DFT results

Compound	Case	Functional	Remark	Result
gas-phase reaction MoBr4 + SiH4 → MoHBr3 + SiH3Br	-	ωB97M-V//PBE0-D3(BJ)	not checked against measurements	heat of reaction at 298 K (ΔH, negative if exothermic) 28.1 kJ mol⁻¹; reaction free energy at 298 K and 1 bar 18 kJ mol⁻¹; reaction free energy at 500 K and 1 bar 9 kJ mol⁻¹; reaction free energy at 700 K and 1 bar -1 kJ mol⁻¹
P-doped wurtzite AlN (2.08% anion substitution)	stress-free, Al48PN47 cell, single domain	HSE06	not checked against measurements	piezoelectric constant e33 1.52 C m⁻²; piezoelectric constant e31 -0.58 C m⁻²; piezoelectric constant e15 -0.31 C m⁻²; effective piezoelectric stress coefficient e31,f of a clamped film -1.02 C m⁻²
aqueous cleavage of the Si-O bond of Si(CH3)(OH)2-OSiH3 (a cluster model of a low-k organosilicate) by NH2OH (by its O)	3 further explicit waters, etchant at 1 mol/L, associative path	ωB97M-V/C-PCM//B3LYP-D4	this method missed its lab check	Δ‡G at 25 °C (greatest increase from the reactants or any preceding local minimum) 101.0 kJ mol⁻¹; log10 of the pseudo-first-order Eyring rate constant per bond in s⁻¹ at 25 °C and 1 mol/L etchant -4.9
C49 TiSi2	r2SCAN structure, axes a < c < b	LAK + Boltzmann transport with a constant mean free path	the same calculation in r2SCAN missed its lab check; so anisotropic that a polycrystal's value can lie far from the mean	apparent carrier density 1/(e·abs(⟨R_H⟩)) at 295 K 1.88 ×10²² cm⁻³; carrier Hall mobility normalised to a mean free path of 1 nm at 295 K 1.47 cm² V⁻¹ s⁻¹